| Crystal | Symmetry | System | Method | Remark | Result |
|---|---|---|---|---|---|
| monoclinic ordered Pb2ZnSe0.5Te2.5 | Pm | tellurium-site phosphorus (site 4 of 5), 10% P doping | HSE03 | doubtful | total spin moment per cell 0.010 μB; largest single-site spin moment (m_max) 0.001 μB |
| PbSnF4 | C2221 | Sb substituting for Sn, 1 in 4 | hybrid DFT (HSE06) | doubtful | total spin moment per cell 0.000 μB; largest single-site spin moment (m_max) 0.000 μB |
| hexagonal ordered W0.5Mo0.5Te2 | P-6m2 | neutral tellurium-on-tungsten antisite defect, simulation box of 24 atoms | HSEsol | doubtful | total spin moment per cell 0.500 μB; largest single-site spin moment (m_max) 0.066 μB |
| alpha-silicon nitride | P31c | silicon-site gallium (site 1 of 2), substitution level 1/12 | DFT (PBEsol) | doubtful | total spin moment per cell 0.498 μB; largest single-site spin moment (m_max) 0.096 μB |
| rhombohedral Li2Co3NbO8 | R-3m | cobalt-site cadmium, substitution level 1/6 | DFT (PBE) | - | total spin moment per cell 1 μB; largest single-site spin moment (m_max) 0.259 μB |
| rhombohedral Ba2MgB6O12 | R-3 | barium-site sodium, substitution level 1/4 | WC | - | total spin moment per cell 1 μB; largest single-site spin moment (m_max) 0.189 μB |
| rhombohedral CrVO3 | R3c | vanadium-site manganese, substitution level 1/8 | hybrid DFT (HSE06) | - | total spin moment per cell 6 μB; largest single-site spin moment (m_max) 3.796 μB |
| BaH2 | Pnma | Sc substituting for Ba, 1 in 8 | hybrid DFT (HSE06) | doubtful | total spin moment per cell 1 μB |
| trigonal ordered Si0.5Ge0.5 | P3m1 | silicon-site phosphorus (site 4 of 4), substitution level 1/16 | DFT (r2SCAN) | doubtful: the moment doesn't fit the electron count, so bands are partly filled on this k-mesh | total spin moment per cell 0.739 μB; largest single-site spin moment (m_max) 0.035 μB |
| Ta2O5 | Cmmm | N substituting for O (site 2 of 3), 20% N | MS2 | - | total spin moment per cell 1 μB; largest single-site spin moment (m_max) 0.253 μB |
| GaAlP2 | Cm | neutral Al vacancy (site 3 of 3), 36-atom cell | DFT (PBEsol) | - | total spin moment per cell 1.073 μB; largest single-site spin moment (m_max) 0.160 μB |
| rhombohedral Al6C3N2 | R-3m | neutral vacancy on the carbon sublattice (4-fold site), simulation box of 33 atoms | DFT (r2SCAN) | doubtful | total spin moment per cell 0.375 μB; largest single-site spin moment (m_max) 0.054 μB |
| trigonal ordered In0.75Ga0.25Te0.5Se0.5 | P3m1 | indium-site lead (next to 1 In and 3 Se), substitution level 1/12 | PBE+D3(BJ) | doubtful: the moment doesn't fit the electron count, so bands are partly filled on this k-mesh | total spin moment per cell 0.556 μB; largest single-site spin moment (m_max) 0.074 μB |
| tetragonal sodium tetrafluoroaurate | I4/mcm | neutral vacancy on the fluorine sublattice, simulation box of 24 atoms | PBE+D3 | - | total spin moment per cell 0.999 μB; largest single-site spin moment (m_max) 0.500 μB |
| monoclinic ordered Si1.5Ge0.5C | P21 | carbon-site phosphorus (site 1 of 2), substitution level 1/8 | PBEsol0 | doubtful | total spin moment per cell 0.000 μB; largest single-site spin moment (m_max) 0.000 μB |
| tetragonal antimony oxybromide | P4/nmm | neutral vacancy on the bromine sublattice, simulation box of 24 atoms | r2SCAN+D3(BJ) | doubtful: the moment doesn't fit the electron count, so bands are partly filled on this k-mesh | total spin moment per cell 0.630 μB; largest single-site spin moment (m_max) 0.039 μB |
| mullite-type Bi2Al4O9 | - | neutral vacancy on the bismuth sublattice, simulation box of 30 atoms | DFT (PBEsol) | - | total spin moment per cell 1.007 μB; largest single-site spin moment (m_max) 0.394 μB |
| triclinic TaNbO5 | P1 | niobium-site titanium, substitution level 1/4 | DFT (PBE) | doubtful: the moment doesn't fit the electron count, so bands are partly filled on this k-mesh | total spin moment per cell 0.515 μB; largest single-site spin moment (m_max) 0.067 μB |
| tetragonal dilithium tetrachlorozincate | I41/amd | chlorine-site sulfur, substitution level 1/16 | optB88-vdW | doubtful | total spin moment per cell 1 μB; largest single-site spin moment (m_max) 0.775 μB |
| rhombohedral BeGeS3 | R3m | germanium-site boron, substitution level 1/7 | PBE+D3(BJ) | - | total spin moment per cell 1 μB; largest single-site spin moment (m_max) 0.091 μB |
| marcasite-type ruthenium diarsenide | - | ruthenium-site cobalt, substitution level 1/8 | DFT (PBEsol) | doubtful: the moment doesn't fit the electron count, so bands are partly filled on this k-mesh | total spin moment per cell 0.856 μB; largest single-site spin moment (m_max) 0.560 μB |
| orthorhombic lithium manganese orthosilicate | Fmm2 | neutral vacancy on the oxygen sublattice (site 2 of 2), simulation box of 32 atoms | DFT (PBEsol) | - | total spin moment per cell 0.001 μB; largest single-site spin moment (m_max) 4.345 μB |
| tetragonal Sr2RuHfO6 | I4/m | oxygen-site fluorine (4-fold site), 8.33% F doping | DFT (PBE) | - | total spin moment per cell 3 μB; largest single-site spin moment (m_max) 1.133 μB |
| Na6Cl5Br | C2/m | neutral Na vacancy (next to 1 Br and 5 Cl), 36-atom cell | RPBE | - | total spin moment per cell 0.999 μB; largest single-site spin moment (m_max) 0.212 μB |
| hexagonal ordered W0.5Mo0.5SSe | P-6m2 | tungsten-site antimony, 25% Sb doping | RPBE | doubtful | total spin moment per cell 0.161 μB; largest single-site spin moment (m_max) 0.030 μB |
| monoclinic ordered In0.8Ga0.2P | Cm | neutral indium-on-phosphorus antisite defect (site 1 of 5), simulation box of 30 atoms | DFT (r2SCAN) | doubtful | total spin moment per cell 0.124 μB; largest single-site spin moment (m_max) 0.008 μB |
| orthorhombic perovskite potassium niobium oxide | - | neutral vacancy on the oxygen sublattice (6-fold site), simulation box of 30 atoms | HSEsol | doubtful | total spin moment per cell 0.500 μB; largest single-site spin moment (m_max) 0.193 μB |
| monoclinic ordered Ge1.5Si1.5N4 | Pm | nitrogen-site carbon (site 6 of 8), substitution level 1/16 | DFT (PBE) | - | total spin moment per cell 1 μB; largest single-site spin moment (m_max) 0.226 μB |
| W6PS5Se6 | - | sheet, middle pair | DFT (PBE) | doubtful: the moment doesn't fit the electron count, so bands are partly filled on this k-mesh | total spin moment per cell 1.015 μB; largest single-site spin moment (m_max) 0.085 μB |
| tetragonal AgCoAl | I4mm | neutral vacancy on the aluminum sublattice, simulation box of 27 atoms | DFT (PBEsol) | doubtful | total spin moment per cell 3.251 μB |
| Ba2AlTaO6 | P4/mmm | neutral O vacancy (next to 1 Al and 1 Ta), 40-atom cell | DFT (PBE) | doubtful: the moment doesn't fit the electron count, so bands are partly filled on this k-mesh | total spin moment per cell 1.111 μB; largest single-site spin moment (m_max) 0.061 μB |
| monoclinic ordered Ge0.5Si0.5O2 | Cc | silicon-site aluminum, 16.7% Al doping | DFT (r2SCAN) | - | total spin moment per cell 1 μB; largest single-site spin moment (m_max) 0.284 μB |